Computed values

hybrid DFT (HSE06) run on MgCo2B2 (magnesium cobalt boride) (space group I4/mmm, #139) finished: density of states within about 0.2 eV of the Fermi energy = 0.142 states/eV per atom
hybrid DFT (HSE06) run on LiAgAl2Se4 (lithium silver aluminum selenide) (space group I-42m, #121), +1.8% shear strain between [110] and [001] finished: calculated smallest direct gap = 2.599 eV
MACE-MPA-0 (machine-learned potential) run on Ti2Ag2C (titanium silver carbide) (space group R-3m, #166) finished: K0 = 104 GPa
hybrid DFT (HSE06) run on Li2MgI4 (lithium magnesium iodide) (space group C2/m, #12) (remark: without LO-TO splitting) finished: highest optical phonon frequency at Γ = 314 cm⁻¹
r2SCANh run on ordered Ba0.25Ca0.75Te (space group Pm-3m, #221), on the lattice of BaSr3Te4 finished: calculated smallest direct gap = 2.676 eV
DFT-PBEsol run on ordered K0.5Rb0.5BiS2 (space group C2, #5) finished: calculated smallest direct gap = 1.657 eV
DFT-PBEsol run on Ca2La2Ru (space group P4/mmm) finished: V/N = 34.0 Å3/atom
WC run on ordered Mg0.25Cd0.5Hg0.25Se0.25Te0.75 (space group Cm, #8) finished: mh* (harmonic average over directions) = 0.142 mₑ